Compound, Space group, Case, Theory, Remark, Result
rock-salt YS, -, "averaged over orientations, single crystal with fully diffuse surfaces", PBEsol + a Boltzmann size-effect model, not checked against measurements; its bulk resistivity comes from a calculation that missed its lab check, resistivity at 295 K for a film thickness of 5 nm 28.0 micro-ohm cm; resistivity at 295 K for a film thickness of 10 nm 23.0 micro-ohm cm; resistivity at 295 K for a film thickness of 20 nm 20.5 micro-ohm cm; resistivity at 295 K for a film thickness of 50 nm 19.2 micro-ohm cm
freestanding (100)-oriented monoclinic ZrO2 (P21/c) thin film with a thickness of 6 cation layers, -, "at +1.5% biaxial strain, bare", one-shot HSE06 on r2SCAN+rVV10 orbitals and geometries, not checked against measurements, "surface energy per unit area (mean of both faces, relative to the equally strained crystal) 1.57 J/m²; energy above the unstrained bulk P21/c phase 489.0 meV per cation; bulk energy change from the unstrained monoclinic (P21/c) phase to the parent crystal at the slab's strain 22.0 meV per cation"
gas-phase dissociative electron attachment e⁻ + SnCl2(OEt) → SnCl(OEt)⁻ + Cl, -, -, ωB97M-V//ωB97X-D3(BJ), not checked against measurements, thermochemical onset at 0 K 0.73 eV
ordered Ga0.125Al0.875N, "Cm, #8", "point defect Ge(Al), an ordered alloy, on the 4b site with 4 N neighbours at a mean 1.89 Å", DFT (r2SCAN), -, N_unpaired (q = +1) 0.0; N_unpaired (q = 0) 1; N_unpaired (q = -1) 0.0